Task: estimate the r2SCAN result for an O atom (bonded to 1 In, 2 Ga and 1 Zn; 3.01 Å from the defect) at interstitial H (charge -1; as H on metal; nearest metals Ga at 1.5 Å, Ga at 2.5 Å, Ga at 2.6 Å, Zn at 3.2 Å and Ga at 3.4 Å) in low-density amorphous structure of InGaZnO4 at 5.53 grams per cubic centimetre (remark: such values missed their lab check; a learned potential made the glass; usually not the lowest form at this charge; includes a lasting rearrangement of the glass).
Answer: quadrupole coupling C_Q of ¹⁷O 2.94 MHz and field-gradient asymmetry η 0.75

Q: What does r2SCAN give for an O atom (bonded to 2 In, 1 Ga and 1 Zn at 2.00 to 2.13 Å) in amorphous phase of In-Ga-Zn-O with 4:1:1 cation stoichiometry (defect-free, melt-quenched sample 4) (remark: such values missed their lab check; a learned potential made the glass)?
A: The quadrupole coupling C_Q of ¹⁷O is -1.75 MHz and the field-gradient asymmetry η is 0.49.